| Crystal | Symmetry | System | Theory | Result |
|---|---|---|---|---|
| α-cristobalite SiO2(101) slab terminated by 4.9 single Si–OH groups per nm² of surface | - | etch step (*NH)SiF2(CH3) + HCl(g) → *NH2 + SiClF2(CH3)(g) (HCl breaking the last Si-N back bond), 1.63 nm² cell | r2SCAN+rVV10 | change in the cell's outward dipole (after the step, with any gaseous product gone, from the surface before the step) -0.08 e Å |
| magnesia (MgO) | Fm-3m | Na–vacancy defect pair (Na_Mg–V_O), charge +1, atom: Na with 5 O at 2.17 to 2.21 Å, part of the defect | r²SCAN | Bader charge of Na (ground state) 0.81 e |